First-principles data

- Sr2H4SeS3 (Cm, #8), [001] axis strained uniaxially by -1%: PET-OMat-S+D3(BJ) (machine-learned potential) (remark: without LO-TO splitting) highest-frequency Γ mode without LO–TO splitting 2612 cm^-1
- MoNi2Al (P4/mmm, #123): PET-OMAD-S (machine-learned potential) mean atomic volume 12.2 Å^3/atom
- YScPdCu (F-43m, #216): HSE formation enthalpy -0.63 eV/atom
- Cs2AgAs (Cmcm, #63), +1.5% (001) biaxial strain: r²SCAN (remark: without LO-TO splitting) highest-frequency Γ mode without LO–TO splitting 211 cm^-1
- BaCu2InS4 (I-42m): GGA-PBEsol (remark: without LO-TO splitting) highest-frequency Γ mode without LO–TO splitting 329 cm^-1
- Cd5ZnSeS3Te2 (Cm, #8), -2% (010) biaxial strain: Stillinger-Weber (force field) lowest ω_opt(Γ) (< 0 if imaginary) 70.44 cm^-1
- ordered Mg0.5Zn0.5S0.25Te0.75 (Pmm2, #25), [100] axis strained uniaxially by +3%: GGA-PBEsol mean atomic volume 28.2 Å^3/atom
- rock-salt VC (Fm-3m): GGA-PBEsol largest normal-mode wavenumber at the simulation cell's Brillouin-zone center 655.1 cm^-1, νH 0.219, polycrystalline longitudinal sound velocity 10.28 km/s, transverse sound velocity vt of the polycrystalline aggregate 6.165 km/s, θD from the mean sound velocity 985.8 K; vs expt.: Poisson's ratio = 0.22 (298 K)